Simulation summary

compound, symmetry, system, functional, remark, result
an O vacancy with added F near the interface of amorphous SiO2 on amorphous InGaZnO4 (model 2), -, 3.2 Å into the amorphous InGaZnO4 from interface 1, HSE, one site in one model; a nearby site is lower; a lower state of another sort isn't counted; a lower structure may be missing; includes a wider rearrangement of the stack; not checked against measurements, "E_b(F) referenced to F interstitial 7.0 Å inside a-InGaZnO₄, bound > 0, E_F = E_V of a-InGaZnO₄ 0.40 eV; E_B, positive when bound, relative to interstitial F 7.0 Å deep in amorphous InGaZnO₄, E_F at the centre of the amorphous InGaZnO₄ gap 3.48 eV"
hydrolytic B-O cleavage of B(OH)F-OSi(OH)₃ (a cluster representing borosilicate glass) by aqueous acid (H₃O⁺), -, "with 3 extra explicit water molecules and 1 M etchant, via an associative route", ωB97M-V/SMD//B3LYP-D4, "this method missed its lab check; probably too high, as the hydronium must stay beside the bond", electronic energy ΔE of the prereaction complex referenced to the free reactants -45.1 kJ mol⁻¹; electronic energy ΔE of the first TS (formation of the boron-oxygen bond) with the isolated reactants as zero -32.3 kJ mol⁻¹; first-intermediate (adduct) electronic energy relative to the free reactants -52.0 kJ mol⁻¹; electronic energy of the second transition state (2 hydrogen transfers) with respect to the isolated reactants -17.0 kJ mol⁻¹; electronic energy of the second intermediate (adduct) relative to the isolated reactants -21.9 kJ mol⁻¹; ΔE_el of the B–O bond-breaking transition state TS3 vs. separated reactants -18.4 kJ mol⁻¹
reaction GeCl₃(NiPr₂)(g) → GeCl₃(g) + NiPr₂(g), -, -, r2SCAN-D4//ωB97X-D3(BJ), not checked against measurements, 0 K bond dissociation energy 2.68 eV
reaction AlH(hfac)* → Al(hfac)* + H* on Ir(111), -, hfac: hexafluoroacetylacetonate, r2SCAN+rVV10//rev-vdW-DF2, this method puts whole depositions too far uphill; a bond is so stretched that an adsorbate may be little more than its pieces, "surface reaction energy ΔE, each adsorbate in its own cell 0.12 eV"
Al3Nb, I4/mmm, "Ru on Nb's site, D022 structure", LAK + defect scattering theory, "not checked against measurements; only the initial slope, as a whole at.% may add far less", direction-averaged residual resistivity per atomic percent in the dilute limit 145 μΩ cm per at.%
MoCl₂* → MoCl* + Cl* on Mo(110) precovered with 5.3 C/nm², -, slab cell with a surface area of 1.12 nm², harmonic transition-state theory on optB88-vdW//rev-vdW-DF2, "the same calculation in rev-vdW-DF2 missed its lab check on clean surfaces' barriers; the surface itself rearranges; the layer rearranges into a higher form than its reference, and a lower one may exist; the layer has a lower arrangement that the search missed", base-10 logarithm of the per-site reverse rate constant in s⁻¹ at 300 °C and unit coverages 2.9
Ti₂CN, "I4₁/amd, no. 141", "point defect Al_Ti, ordered phase of the alloy", r²SCAN, -, Bader charge on Al 2.51 e; μ(Al) 0.0 μB; relaxation volume -1.5 Å3; minimum Al-N distance 2.09 Å; minimum Al-C distance 2.11 Å
epitaxial Ir strained to the in-plane lattice of Ag(110), -, -, GGA-PBEsol, the same calculation in r2SCAN+rVV10 missed its lab check on wetting, "incremental formation energy per atom of layer 1 vs. unstrained bulk metal (negative values indicate wetting) 2.42 eV; film growth energy per atom for monolayer 2, referenced to the relaxed bulk metal -0.54 eV; surface energy change Δγ at 1 ML, with the film metal referenced to its bulk 3.34 J/m^2; E_b per atom at 1 ML vs. free atoms (positive = bound) 5.96 eV; energy per atom for the first ML to go subsurface, under the outermost substrate layer -0.81 eV"
P2* on mixed Ru/Si-terminated RuSi(110) (CsCl structure), -, -, rev-vdW-DF2, this method missed its lab check, formation energy relative to PH₃(g) and H₂(g) -1.71 eV
the reaction Ti(N(CH3)2)2(NH3)Cl* → Ti(N(CH3)2)2Cl* + NH3* on N/Ti-terminated TiN(100), -, -, harmonic transition-state theory on optB88-vdW//rev-vdW-DF2, the same calculation in rev-vdW-DF2 missed its lab check on barriers; no saddle was found on the path, log10 of the forward rate constant in s⁻¹ at 200 °C 9.2; log10 of the forward rate constant in s⁻¹ at 300 °C 9.9; log10 of the forward rate constant in s⁻¹ at 400 °C 10.4; base-10 logarithm of the per-site reverse rate constant in s⁻¹ at 300 °C and unit coverages 9.3
OH-terminated amorphous SiO₂ (4.1 OH nm⁻²), -, "reaction [C4H10O3P]* + Ru(tmm)(CO)3 → [C4H10O3P]Ru(tmm)(CO)2* + CO (Ru(tmm)(CO)3 = tricarbonyl(trimethylenemethane)ruthenium) at a full inhibitor layer of butylphosphonic acid (bound by BuPO3H2 + OH* → PC4H10O3* + H2O; 3.4 per nm²), less one molecule per cell,, in-plane cell area 1.45 nm²", optB88-vdW//r2SCAN+rVV10, not checked against measurements; one patch of a glass that a learned potential made; the slab has a lower form, "reaction energy to the adsorbed products, relative to the separated reactants 0.25 eV; ΔE_rxn (separated reactants → separated products) 0.55 eV"
charge-compensated Gd/Ge co-doped polar orthorhombic HfO₂ (Pca2_1) with Gd on 12.5% and Ge on 6.25% of cation sites and vacancies on 3.12% of O sites, -, "fully relaxed, single Hf₂₆Gd₄Ge₂O₆₂ SQS", DFT-LDA, not checked against measurements, a 5.182 Å; lattice parameter b 5.040 Å; cell parameter c 5.052 Å
dissociation of an adsorbed C6 chain into CCCCC* and C* on the Si-terminated CoSi₂(111) surface, -, chain-C6: a chain of bare carbon atoms, rev-vdW-DF2, this method missed its lab check; the surface itself rearranges, reaction barrier measured from the adsorbed reactant 1.29 eV
oxygen vacancy (V_O) in amorphous indium gallium zinc oxide with In:Ga:Zn = 1:4:1, -, "E_F = E_C, 32 sampled sites capable of trapping electrons", DD-PBE0, a learned potential made the glass; not checked against measurements, fraction of sites with stable charge state 0 100 %
zincblende ZnS(110) surface with one H₂S adsorbed per surface Zn atom and 1/3 of the molecules dissociated to SH + H, -, "band of the S-H stretch of SH bonded to Zn (the lower in wavenumber of 2 such; one mode per cell), 1.2 nm² per periodic cell", r2SCAN+rVV10, not checked against measurements, "infrared intensity I_⊥ (per cell, field perpendicular to the surface plane) 6.1 km/mol"
"initially bare amorphous InGaZnO4, after replacing 3.4 O per nm² by 2 Cl each", -, 1.16 nm² cell, r2SCAN+rVV10, "a rebuilt layer, which a real surface needn't reach; one patch of a glass that a learned potential made", VBM of the upper half of the slab vs. vacuum -7.68 eV; local LUMO energy in the slab's upper half (vacuum level as zero) -5.74 eV